At the rev-vdW-DF2 level, the dissociation of adsorbed (CH₃)₃CNH₂ into adsorbed CH₃C(CH₂)(CH₃)NH₂ and H on (CH₃)₃CN-precovered Mo(110) (2.9 (CH₃)₃CN per nm²) (lateral cell area: 1.75 nm²) shows a C-H distance in the transition state (breaking bond) of 1.54 Å, a magnitude of the transition state's imaginary frequency (rigid slab) of 1082 cm-1, a net Bader charge on the adsorbate in the transition state of -0.38 e and a zero-point correction to the forward barrier of -0.18 eV.
At the DD-PBE0 on HSE06 geometries level, a defect pair of a Ba dopant on a Hf site and a Ti dopant on a Hf site in monoclinic hafnium oxide (charge -3, spin 1/2, about C1 symmetry, nucleus: Ti with 6 O at 1.83 to 2.24 Å, part of the defect and with the most spin) (remark: transition-metal guests' couplings missed their lab check; much of the isotropic part may be the PAW potential's error; the orbital term is left out, and may be large) shows an isotropic ⁴⁷Ti hyperfine coupling a of 48.2 MHz.